Simulation summary

LAK on r2SCAN geometries run on non-crystalline InGaZnO₄, O atom (bonded to 2 In, 1 Ga and 1 Zn; to 2 In and 1 Zn without the defect; 3.42 Å from the defect) at interstitial H (charge -1; as a hydroxyl; nearest metals Ga at 2.5 Å, Zn at 2.7 Å, In at 3.0 Å, In at 3.2 Å and Zn at 3.6 Å) (remark: such values missed their lab check; a learned potential made the glass; metals trap two of the electrons, and in HSE06 such forms are almost never as stable as charge +1; includes a lasting rearrangement of the glass) finished: ¹⁷O quadrupole coupling constant (C_Q) = 1.80 MHz
r2SCAN+rVV10 run on hydroxylated α-cristobalite SiO₂(101) (single silanols, 4.9 OH/nm²), surface O atom (bonded to H and Si, and to Al of the adsorbate; 0.1 Å above the adsorbate-free surface's top heavy atom) beside intact adsorbed AlMe2(OiPr), coverage 0.61 × 10¹⁴ cm⁻² finished: interatomic distance between bonded O and H atoms = 0.97 Å, interatomic distance between bonded O and Si atoms = 1.68 Å, substrate–adsorbate bond distance d(O–Al) = 1.97 Å
rev-vdW-DF2 run on 1L-SnS₂ on polar 1L-CuInP₂Se₆, √3×√3/1×1 supercell, twist angle 30°, polar layer strained to match, its polarization pointing toward SnS₂, which is on its Cu side (remark: not checked against measurements) finished: Ev(SnS₂) − Ev(polar layer) = -1.208 eV, valence band edge Ev of SnS₂ referenced to the vacuum level beneath the polar layer = -7.000 eV, ECB of SnS₂ on the vacuum scale (zero in the vacuum beneath the polar layer) = -5.449 eV
ωB97M-V//r2SCAN+rVV10 run on alpha-AlF₃ (011̄2) slab with one surplus AlF₃ formula unit on the surface, reaction AlBr2* + F* + SiBr4(g) → AlBr3* + SiFBr3(g) at the added Al atom (originally bonded to 5 F), 1.92 nm² surface cell (remark: not checked against measurements; a state may be metastable) finished: ΔE_uptake of the ligand = -0.06 eV
rev-vdW-DF2 run on 5-layer stack of BN in Ab Bc Cb Ac Cb stacking, stacking listed bottom to top, anions in uppercase (remark: not checked against measurements) finished: average electrostatic potential at the atoms of layer 2 relative to those of layer 1 (layers numbered from the bottom) = 161.0 mV, average electrostatic potential at the atoms of layer 3 relative to those of layer 2 (layers numbered from the bottom) = 1.4 mV, average electrostatic potential at the atoms of layer 4 relative to those of layer 3 (layers numbered from the bottom) = -135.7 mV, average electrostatic potential at the atoms of layer 5 relative to those of layer 4 (layers numbered from the bottom) = 103.0 mV
r2SCAN+rVV10 on rev-vdW-DF2 geometries run on bare Mo(110), ordered monolayer of the alkyne C20H38 (R-C≡CH → RCC* + ½ H2, R = octadecyl), 4.77 molecules per nm², 1 per cell (remark: this kind of calculation missed its lab check; such changes were mostly too negative) finished: work function difference (coated minus uncoated) = -0.88 eV
r2SCAN+rVV10 run on free-standing (100) slab of antipolar orthorhombic (Pbca) HfO₂ with 6 cation layers, 2 O replaced with 2 NH per face per 26 Å² surface unit cell, indices based on a 10.0 × 5.2 × 5.0 Å unit cell (remark: not checked against measurements) finished: cation sublattice layer spacing L1–L2 (L1 at the surface, both faces averaged) = 2.169 Å, cation sublattice layer spacing L2–L3 (L1 at the surface, both faces averaged) = 2.680 Å, cation sublattice layer spacing L3–L4 (L1 at the surface, both faces averaged) = 2.296 Å
harmonic transition-state theory on optB88-vdW//rev-vdW-DF2 run on the reaction TiI4* + SiH3* → TiI3* + SiH3I* on Si/Ti-terminated C54-TiSi2(131) (axes a < b < c) (remark: the same calculation in rev-vdW-DF2 missed its lab check on barriers; the saddle has no imaginary mode on a rigid slab) finished: base-10 logarithm of the per-site forward rate constant in s⁻¹ at 200 °C and unit coverages = 0.0, base-10 logarithm of the per-site forward rate constant in s⁻¹ at 300 °C and unit coverages = 2.3, base-10 logarithm of the per-site forward rate constant in s⁻¹ at 400 °C and unit coverages = 3.9, 300 °C reverse rate constant per site at unit coverages, log10(k/s⁻¹) = 5.7
harmonic transition-state theory on RPBE//rev-vdW-DF2 run on *NH₂N → *NHN + *H over Ir(211) finished: base-10 logarithm of the forward reaction rate constant in s⁻¹ at 200 °C = 4.1, base-10 logarithm of the forward reaction rate constant in s⁻¹ at 300 °C = 5.6, base-10 logarithm of the forward reaction rate constant in s⁻¹ at 400 °C = 6.6, 300 °C reverse rate constant per site at unit coverages, log10(k/s⁻¹) = 1.6
rev-vdW-DF2 run on bare α-Al2O3(0001), ordered monolayer of the phosphonic acid C11H25O4P (R-PO(OH)2 → RPO3H* + H*, R = 11-hydroxyundecyl, H* on a surface anion), 3.41 molecules per nm², 2 per cell (remark: protons moved, so the layer isn't quite the equation's product; includes a rearrangement of the surface) finished: number of gauche dihedrals in the tail chains = 0 per cell, average number of bonds to the surface = 2 per molecule, average length of the bonds between the molecule's oxygen and surface aluminum = 1.79 Å
r2SCAN+rVV10 run on trifluoroacetylacetone (enol) adsorbed on Si(100)-(2×1), with one OH and one H on each dimer, and every OH on the same side of the row, coverage 0.85 × 10¹⁴ cm⁻², molecular state (remark: at best metastable, as a reacted form is lower in r2SCAN+rVV10) finished: adsorbate net charge from Bader analysis = -0.01 e, ΔE_vac on adsorption = -0.23 eV
rev-vdW-DF2//r2SCAN+rVV10 run on Ru(0001) slab, initially bare, with Cl surface coverage of 5.3 atoms per square nanometre, removal of one surface atom as Ru(g), 0.76 nm² surface cell (remark: not checked against measurements; an upper bound) finished: energy cost of removal at the easiest site found, with any ligands abstracted from the surface = 8.57 eV